Calculated properties

Calculations on gaseous [(AlH3)2]⁺ (doublet, cation of: aluminium trihydride dimer) with ωB97X-D3(BJ) yield a Hirshfeld charge per Al atom of 0.62 e, a least positive Hirshfeld partial charge among the hydrogen atoms of -0.08 e, a most positive Hirshfeld charge on a single H atom of 0.02 e, an integrated spin density on each Al atom (Hirshfeld partitioning) of 0.24, a lowest integrated spin density on a single H atom (Hirshfeld partitioning) of 0.01 and a maximum Hirshfeld atomic spin population for H of 0.19.